Computed values

clean 2×1-reconstructed Si(001) surface containing rebonded SB steps, reaction GeH4(g) → GeH3* + H* (dissociative adsorption) at two neighbouring rebonded atoms at a step's foot (bare Si and bare Si), 4.73 nm² cell
functional: transition-state theory on rev-vdW-DF2//r²SCAN+rVV10
remark: r2SCAN+rVV10 missed its lab check on barriers; the steps were kept buckled, though a level form with spins is lower in some methods
log10 of the gas-surface reaction rate in s⁻¹ per free site at a reactant gas pressure of 1 Torr and 400 °C: 4.4
log10 of the gas-surface reaction rate in s⁻¹ per free site at a reactant gas pressure of 1 Torr and 600 °C: 4.0
log10 of the gas-surface reaction rate in s⁻¹ per free site at a reactant gas pressure of 1 Torr and 800 °C: 3.8
log10 of the gas-surface reaction rate in s⁻¹ per free site at a reactant gas pressure of 1 Torr and 1000 °C: 3.8